First-principles data

1. ordered In<sub>0.6</sub>Ga<sub>0.4</sub>As (#160): DFT-PBEsol average volume per atom 26.0 Å³/atom
2. Sn<sub>3</sub>AsO<sub>4</sub>F<sub>3</sub> (#146), with the lattice vectors of Sn<sub>3</sub>PO<sub>4</sub>F<sub>3</sub>: DFT (r2SCAN) (remark: without LO-TO splitting) top zone-centre optical mode 852 cm-1